{"compound": "non-crystalline In–Ga–Zn oxide with [In]:[Ga]:[Zn] = 1:3:6", "system": "Ga atom (bonded to 4 O at 1.83 to 1.89 Å) (the highest in coupling of 3 such), non-defective cell, melt-quench realization 5", "method": "LAK on r2SCAN geometries", "remark": "such values missed their lab check; a learned potential made the glass", "⁷¹Ga C_Q [MHz]": 14.1}
{"compound": "amorphous Ga-Zn oxide (Ga:Zn = 2:1)", "system": "Ga atom (bonded to 4 O; 3.28 Å from the defect) at an O vacancy holding one H (charge +1; as H on metal; the missing O was bonded to 2 Ga and 1 Zn; nearest metals Zn at 1.7 Å, Ga at 1.8 Å, Ga at 3.1 Å, Ga at 3.3 Å and Ga at 3.3 Å)", "method": "LAK on r2SCAN geometries", "remark": "such values missed their lab check; a learned potential made the glass", "⁷¹Ga C_Q [MHz]": 19.3}
{"compound": "indium gallium oxide (amorphous, 1 In per 5 Ga)", "system": "Ga atom (bonded to 5 O; 2.65 Å from the defect) at interstitial H (charge -1; as a hydroxyl; nearest metals Ga at 2.2 Å, Ga at 2.3 Å, Ga at 2.3 Å, Ga at 2.6 Å and Ga at 2.7 Å)", "method": "r2SCAN meta-GGA", "remark": "such values missed their lab check; a learned potential made the glass; metals trap two of the electrons, and in HSE06 such forms are almost never as stable as charge +1; includes a lasting rearrangement of the glass", "⁷¹Ga C_Q [MHz]": -14.4, "asymmetry parameter η of the electric field gradient tensor": 0.82}
{"compound": "non-crystalline In–Ga–Zn oxide with [In]:[Ga]:[Zn] = 3:1:1", "system": "Ga atom (bonded to 5 O at 1.87 to 2.09 Å), non-defective cell, melt-quench realization 7", "method": "LAK on r2SCAN geometries", "remark": "such values missed their lab check; a learned potential made the glass", "⁷¹Ga C_Q [MHz]": -27.1}
{"compound": "amorphous In-Ga oxide (In:Ga = 1:2)", "system": "Ga atom (bonded to 5 O at 1.88 to 2.16 Å), defect-free, quenched sample 5", "method": "r2SCAN with semicore states", "remark": "such values missed their lab check; a learned potential made the glass", "⁷¹Ga C_Q [MHz]": 23.7}
{"compound": "non-crystalline In–Ga–Zn oxide with [In]:[Ga]:[Zn] = 1:1:2", "system": "Ga atom (bonded to 4 O at 1.83 to 1.91 Å) (the lower in coupling of 2 such), non-defective cell, melt-quench realization 8", "method": "LAK on r2SCAN geometries", "remark": "such values missed their lab check; a learned potential made the glass", "⁷¹Ga C_Q [MHz]": -10.3}
{"compound": "gallium zinc oxide (amorphous, 5 Ga per 1 Zn)", "system": "Ga atom (bonded to 4 O at 1.80 to 1.92 Å), non-defective cell, melt-quench realization 5", "method": "r2SCAN with semicore states", "remark": "such values missed their lab check; a learned potential made the glass", "⁷¹Ga C_Q [MHz]": 20.0}
{"compound": "amorphous In-Ga-Zn oxide (In:Ga:Zn = 1:4:1)", "system": "Ga atom (bonded to 4 O at 1.85 to 1.88 Å), defect-free, quenched sample 6", "method": "LAK on r2SCAN geometries", "remark": "such values missed their lab check; a learned potential made the glass", "⁷¹Ga C_Q [MHz]": 16.3}